Computed values

Fe4Pt3Co (#2) was studied in r2SCAN+rVV10, where its net moment equals 1.9 μB/atom.
Within r2SCAN+rVV10, Ni2Rh2Pd (#71) is found to have a net moment of 0.7 μB/atom.